MgZn2-type ScRu<sub>2</sub>, (10-10) surface, top layer Sc<sub>2</sub>Ru, then 2 Ru by r²SCAN -> isotropic part of the surface stress tensor (positive for tension) 3.0 N/m
YB<sub>2</sub>C (No. 55), (010) surface, top layer B, then B and C by r²SCAN -> isotropic part of the surface stress tensor (positive for tension) 1.6 N/m